At the r²SCAN+rVV10//rev-vdW-DF2 level, CH2(ad) → CH(ad) + H(ad) on Al/Rh-terminated RhAl(110) precovered with Al(CH3) at 5.9 × 10¹⁴ cm⁻² (1.01 nm² of surface per periodic cell) (remark: the same calculation in rev-vdW-DF2 missed its lab check on clean surfaces' barriers; the surface itself rearranges; only an estimate, as no saddle converged) shows an E_TS − E_IS, with the adsorbed reactant as initial state of 1.68 eV and a coverage-induced shift of the transition-state energy from its clean-surface value, both relative to the gas phase of 1.67 eV.

At the transition-state theory on rev-vdW-DF2//r²SCAN+rVV10 level, the etch step (*N)2(*NH)SiF + H2O(g) → (*N)2SiF(OH)···*NH2 (H2O adding across the Si-N back bond (to *NH)) on non-crystalline Si3N4 with areal densities of 4.3 fluorine atoms/nm² and 4.3 NH groups/nm² (reacting Si with initial Si–F 1.59 Å and Si–N 1.69, 1.80 and 1.84 Å, 1.16 nm² supercell) (remark: r2SCAN+rVV10 missed its lab check on barriers; its edge-sharing tetrahedra may be unusually reactive; one patch of a glass that a learned potential made; one site of one small amorphous model; the surface is metastable, as it has a lower form) shows a log base 10 of the number of barrier crossings per second per open site from the gas at 25 °C and 1 Torr of -20.0, a log base 10 of the number of barrier crossings per second per open site from the gas at 250 °C and 1 Torr of -10.7, a log base 10 of the number of barrier crossings per second per open site from the gas at 600 °C and 1 Torr of -5.7, a base-10 logarithm of the first-order rate constant in s⁻¹ for reaction of the adsorbed reactant at 25 °C of -18.2, a base-10 logarithm of the first-order rate constant in s⁻¹ for reaction of the adsorbed reactant at 250 °C of -5.2 and a base-10 logarithm of the first-order rate constant in s⁻¹ for reaction of the adsorbed reactant at 600 °C of 1.6.

According to r²SCAN with a full core hole, an O atom (neighbours Ga at 1.83 Å (which has 5 O), Ga at 1.99 Å (6 O), In at 2.14 Å (5 O), In at 2.36 Å (5 O); 2.85 Å from the defect) at an O vacancy (charge 0; the missing O was bonded to 4 In; nearest metals In at 1.7 Å, In at 2.3 Å, In at 2.6 Å, In at 2.7 Å and Ga at 2.9 Å) in amorphous oxide of In and Ga in the atomic ratio 3:1 (1 eV broadening, energies calibrated against the measured ZnO peak) (remark: not checked against measurements; a learned potential made the glass; it may ionize in a larger cell) has an O K-edge absorption cross section at the 1st of 3 peaks of 1.04 Mb, a maximum cross-section σ_max of O K-edge absorption peak 2 of 3 of 0.89 Mb and a σ_peak (O K-edge XAS, peak 3 of 3) of 0.63 Mb.

According to RPBE//rev-vdW-DF2, the reaction NH3* → NH2* + H* on Mo(110) precovered with 2.3 (EtCp) per nm² (1.75 nm² cell) has an E_a of the reverse step, with the products adsorbed apart as the reference of 1.24 eV.

According to TASK, a singly coordinated O bonded to one Si near the a-SiO2/monolayer MoS2 interface (d_int = 1.1 Å (in a-SiO2, from interface #1)) (remark: one site in one model; one charge is only metastable; the same calculation in HSE06 missed its lab check) has an E_t − E_V (0/-1, ML MoS2) of -0.53 eV.

At the DD-PBE0 on HSE06 geometries level, a complex of a substitutional tin dopant and a substitutional selenium dopant in diamond cubic elemental silicon [Fd-3m, cubic] (charge +1, spin 1/2, about C3v symmetry, nucleus: Si with 4 Si at 2.35 to 2.36 Å, 8.15 Å from the atom with the most spin, mean of 3 alike) (remark: probably depends on the cell's size) shows a Voronoi atomic spin population ρ of 0.003 electrons.

At the r²SCAN-D4/SMD//B3LYP-D4 level, the aqueous cleavage of the Ge-Si bond of GeH-Si at a corner of a ten-atom cage cut from silicon and capped with H, as on a (111) face, with Si elsewhere (a cluster model of SiGe) by OH⁻ (1 M etchant, +3 explicit H2O, direct reaction, no adduct formed) (remark: this method missed its lab check; ωB97M-V's barriers for Ge and SiGe are far above those from measured etch rates) shows a log10 of the pseudo-first-order Eyring rate constant per bond in s⁻¹ at 25 °C and 1 mol/L etchant of -8.1.

At the LAK on r²SCAN geometries level, an O atom (bonded to 2 In and 2 Zn; 2.93 Å from the defect) at interstitial H (charge +1; as a hydroxyl; nearest metals Zn at 2.4 Å, Zn at 2.5 Å, Zn at 2.5 Å, In at 2.8 Å and Zn at 2.9 Å) in amorphous oxide of In and Zn in the atomic ratio 2:1 (remark: such values missed their lab check; a learned potential made the glass; the sign means little, as η is near 1) shows a C_Q(¹⁷O) of 2.02 MHz.

According to rev-vdW-DF2//r²SCAN+rVV10, the removal of one surface atom as H2O(g) on rearranged configuration of a-SiO2 with free surface OH after HF adsorption at 0.7 molecules/nm² (simulation cell with a 1.45 nm² cross-section parallel to the surface) (remark: not checked against measurements; a rebuilt layer, which a real surface needn't reach; an upper bound; one patch of a glass that a learned potential made) has a lowest removal energy found among the sites, with any ligands supplied by the surface of 4.61 eV.

According to DFT (LDA), Pca2₁ ZrO2 with 6.25% Sn on the cation sites (one Zr30Sn2O64 quasi-random supercell as a single-domain (001) film, equibiaxial strain of 0%, Voigt axes set with 1 on the long axis and 3 on the polarization vector counted from the fluorite structure) (remark: not checked against measurements) has an elastic stiffness C44 of 87 GPa, an elastic stiffness C55 of 88 GPa and an elastic stiffness C66 of 128 GPa.

At the r²SCAN-D4//ωB97X-D3(BJ) level, the gas-phase ion-pair formation e⁻ + S(NEtMe)2 → S(NEtMe)⁻ + NEtMe⁺ (rearranged) + e⁻ (remark: not checked against measurements) shows a 0 K thermochemical limit for the reaction of 5.99 eV.

At the PBE0-D3(BJ) on r²SCAN+rVV10 geometries level, the reaction Ga-O + NH3 → Ga-NH2 + H-O of one molecule with one Ga-O bond in a-Ga2O3 (at a typical 1.84 Å bond making Ga–O–Ga angles of 114° and 114°, target Ga bonded to 4 O, leaving O to 3 Ga) (remark: the same calculation in r2SCAN+rVV10 missed its lab check on reaction energies; a learned potential made the glass; other bonds change too; the search is unsure in glasses with a metal; the attacked bond doesn't fully break; includes a lasting rearrangement of the glass) shows a ΔE_rxn (vs. free molecule + empty glass, negative = favourable) of 1.26 eV.

At the PBEsol on r²SCAN geometries level, vacancy-mediated chromium diffusion in niobium disilicide [P6_222, hexagonal] (substitutional on the Nb site, paired with a Nb vacancy, chemical potentials limited by the elemental phases or spontaneous vacancy formation, competing compounds neglected) (remark: the same calculation in r2SCAN missed its lab check; an upper bound; diffusion in real samples may be far faster) shows an activation energy of diffusion with equilibrium vacancies, Nb-rich of 8.57 eV and an activation energy of diffusion with equilibrium vacancies, Si-rich of 6.59 eV.

At the harmonic transition-state theory on rev-vdW-DF2 level, the reaction Ru(cymene)(tmm)* + O* → Ru(cymene)* + CH2C(CH2)CH2O* on Ru(0001) precovered with 5.0 O per nm² (1.59 nm² cell, cymene: p-cymene, tmm: trimethylenemethane) (remark: this method missed its lab check on clean surfaces' barriers; a lower minimum lies just before the saddle; DFT didn't follow the whole path; may be too fast, as any rise to the separated fragments isn't counted) shows a log10 of the forward rate constant in s⁻¹ at 200 °C, per site at unit coverages of 11.9, a log10 of the forward rate constant in s⁻¹ at 300 °C, per site at unit coverages of 12.1 and a log10 of the forward rate constant in s⁻¹ at 400 °C, per site at unit coverages of 12.3.

At the DFT-r2SCAN level, a freestanding 1.19-nm-thick (001)-oriented thin film of dimolybdenum nitride [I4_1/amd, tetragonal] (18-atomic-layer-thick film) shows a density of states at the Fermi level of 0.529 states/(eV atom).

According to DFT-r2SCAN, an O atom (bonded to 1 In and 3 Zn; 3.31 Å from the defect) at an O vacancy with one H 3.4 Å away (charge -1; as H on metal; the missing O was bonded to 3 In and 1 Zn; the metals nearest to the vacant site are In at 1.7 Å, In at 2.0 Å, In at 2.4 Å, In at 2.5 Å and Zn at 3.7 Å) in amorphous oxide of In and Zn in the atomic ratio 5:1 (remark: such values missed their lab check; a learned potential made the glass; the structure isn't a minimum in HSE06; it may ionize in a larger cell; metals trap two of the electrons, and in HSE06 such forms are almost never as stable as charge +1) has a C_Q(¹⁷O) of 2.29 MHz and an electric-field-gradient (EFG) asymmetry η of 0.66.

According to harmonic transition-state theory on RPBE//rev-vdW-DF2, the reaction Cu(P(CH3)3)(Cp)* → Cu(P(CH3)3)* + (Cp)* on Al-terminated θ-CuAl2(001) precovered with 2.7 CH3CH(CH2)CH3 per nm² (1.83 nm² cell) (remark: the surface itself rearranges; a bond is so stretched that an adsorbate may be little more than its pieces; the layer rearranges into a higher form than its reference, and a lower one may exist; the saddle has no imaginary mode on a rigid slab; the search may have missed a lower arrangement of the layer; may be too fast, as any rise to the separated fragments isn't counted; the reactant is unbound in this method, so this means little) has a base-10 logarithm of the forward reaction rate constant in s⁻¹ at 200 °C of 10.5, a base-10 logarithm of the forward reaction rate constant in s⁻¹ at 300 °C of 10.8 and a base-10 logarithm of the forward reaction rate constant in s⁻¹ at 400 °C of 11.1.

At the HSE06 on r²SCAN geometries level, a Zn atom (bonded to 4 O at 1.94 to 2.00 Å) (the higher in coupling of 2 such) in amorphous oxide of In and Zn in the atomic ratio 1:5 (undefected host, quenched structure no. 3) (remark: such values missed their lab check; a learned potential made the glass) shows a nuclear quadrupole coupling constant C_Q of ⁶⁷Zn of 17.6 MHz.

At the r²SCAN+rVV10 level, the reaction Si-N + H2S → Si-SH + H-N of one molecule with one Si-N bond in a-Si2N2O (one typical site, r(Si–N) = 1.69 Å, CN of attacked Si = 3 N + 1 O, CN of leaving N = 3 Si, θ(Si–N–Si) = 121°, 139° from the reacting bond) (remark: barely checked against measurements; a learned potential made the glass; other bonds change too; probably about 0.2 eV too low, to judge by coupled cluster on molecules; the attacked bond doesn't fully break) shows a saddle-point energy (isolated molecule + pristine glass taken as zero) of 3.39 eV and a transition-state energy above the molecule's lowest state beside the bond of 0.57 eV.

According to ωB97M-V//ωB97X-D3(BJ) (ωB97X-V for some structures), the gas-phase reaction MoOF4 + Si(OCH3)(OSiH3)3 → Mo(OSi(OSiH3)3)(CH3O)F4 (second reactant: a molecular model of a methoxy group; surface modeled: silica) (remark: not checked against measurements) has an enthalpy barrier at 298 K with respect to the free reactants on the singlet potential energy surface of 51.8 kJ mol⁻¹.

At the LAK on r²SCAN geometries level, a Ga atom (bonded to 5 O; 3.11 Å from the defect) at an O vacancy (charge 0; the missing O was bonded to 3 Ga; nearest metals Ga at 1.4 Å, Ga at 1.7 Å, Ga at 2.8 Å, Ga at 3.1 Å and Ga at 3.3 Å) in amorphous oxide of In and Ga in the atomic ratio 1:5 (remark: such values missed their lab check; a learned potential made the glass; includes a lasting rearrangement of the glass) shows a ⁷¹Ga quadrupolar coupling constant C_Q of 8.9 MHz.

At the HISS level, the Si₂N dangling-bond center near the Si(001)–Si2N2O interface after F addition (d_int = 3.2 Å (in a-Si2N2O, from interface #2)) (remark: one site in one model; shallow levels aren't counted; a lower structure may be missing) shows a charge state stable for all Fermi levels in the Si band gap of 0.00 e.

At the rev-vdW-DF2 level, SiCl4 adsorbed on Co/Si-terminated CoSi(100) precovered with 3.4 CH2CHCH2 per nm² (1.17 nm² cell) shows a net Bader charge of the adsorbate of -0.01 e, a change in work function due to adsorption of -0.02 eV and a harmonic ν_max of the adsorbate of 593 1/cm.

According to HSE06//r²SCAN+rVV10, the reaction HBr(g) → HBr(surface, split or whole) on HBr/hexagonal La2O3(0001) at 1.7 HBr nm⁻², from the clean surface (simulation cell with a 1.20 nm² cross-section parallel to the surface) (remark: not checked against measurements) has a cumulative average reaction energy up to this coverage, starting from zero of -2.04 eV and a mean energy change of the reaction on going from 0.8 nm⁻² to this coverage of -2.19 eV.

According to DFT-HSE06, substitutional iron on the zirconium site in orthorhombic perovskite lead(II) zirconate [Pbam, orthorhombic] (μ_i = μ_i(pure element) for every species) (remark: a hybrid suits this metal reservoir poorly; not checked against measurements) has a formation energy at the VBM for charge state -4 of 17.89 eV.

According to r²SCAN on HSE06 geometries, nitrogen on the boron site in boron nitride [F-43m, cubic] (charge +1, spin 1/2, about C3v symmetry, nucleus: B with 4 N at 1.55 to 1.57 Å, 3.79 Å from the atom with the most spin, mean of 3 alike) has a ¹¹B quadrupolar coupling constant C_Q of 0.10 MHz and a Voronoi atomic spin population ρ of 0.005 electrons.

According to r²SCAN + Kubo-Greenwood on PBEsol geometries, randomly distributed Al vacancies in trinickel aluminide [Pm-3m, cubic] (2.9 defects per 100 total sites or 12% of Al sites, initial moments parallel, no phonons, isotropic average, spin-up and spin-down conductivities summed) (remark: the extrapolation to zero broadening is over 20% unsure; spin mixing could raise it; spin-orbit coupling, which is left out, would probably raise it; any ferromagnetism of this host is weak, and may not be real; this functional tends to overestimate metals' moments) has a residual electrical resistivity of 22.4 uOhm cm and a residual resistivity per unit defect concentration of 7.8 μΩ cm per % of sites.

At the DD-r²SCAN level, a magnesium monovacancy in magnesium monoxide [Fm-3m, cubic] (N↑ − N↓ equivalent to 1 μB at q = -1 and 0 μB at q = -2) shows a configuration-coordinate difference ΔQ between the q = -1 and q = -2 equilibrium geometries of 1.69 amu^½ Å and a maximum ionic displacement between the -1 and -2 charge states of 0.16 Å.

At the r²SCAN+rVV10 level, polar o-HfO2 co-doped on the cation sublattice with Y (3.12%) and P (3.12%) (stress-free, Hf30YPO64 SQS supercell, one configuration) shows a mass per unit volume of 10.102 g/cc and an effective polar vibrational mode frequency of 305 1/cm.

According to DFT-r2SCAN, a Ga atom (bonded to 5 O at 1.84 to 1.99 Å) in amorphous multicomponent oxide with In, Ga and Zn cations in a mole ratio of 5:1:3 (undefected host, quenched structure no. 5) (remark: such values missed their lab check; a learned potential made the glass; the sign means little, as η is near 1) has a ⁷¹Ga quadrupolar coupling constant C_Q of -10.7 MHz and an electric-field-gradient (EFG) asymmetry η of 0.95.

According to DFT-PBEsol, wurtzite AlN co-doped with Zn (8.33% of cation sites) and Hf (8.33% of cation sites) ((0001) film biaxially strained by -2%, one Al40Zn4Hf4N48 SQS, P reversal in 48 f.u., lowest path found, path unconstrained) (remark: not checked against measurements) has a ΔE_sw (switching barrier) of 92.7 meV per formula unit.

According to B3LYP-D4/C-PCM, the intermediate state in Al-N bond cleavage by HF(aq) in AlN modeled as the cluster AlCl2(H2O)-NHAl(OH)2(H2O) (3 further explicit waters, etchant at 1 mol/L, a path on which the metal first binds the new group; at this point: with the bond whole and a new group other than water on the metal) has a length of the Al–N bond to the leaving group of 1.978 Å, a new-bond length d(Al–F) of 1.778 Å and an angle between the newly bound group and the leaving group at the reaction center of 93 deg.